r²SCAN run on rhombohedral hafnium nitride (Hf4N3) (R3m), (10-11) surface plane finished: γ_surf = 2.0 J/m^2
r²SCAN run on cubic lutetium rhodium carbide (LuRh3C) (Pm-3m), (211) surface plane finished: γ_surf = 2.1 J/m^2
r²SCAN+rVV10 run on NbRhSn half-Heusler, (110) surface plane finished: γ_surf = 2.4 J/m^2
r²SCAN run on tetragonal Ti-Mo compound TiMo7 (P4/mmm), (102) surface plane finished: γ_surf = 3.1 J/m^2